CaCl2-type CaBr2 in Pnnm; PBE; calculated direct band gap 4.584 eV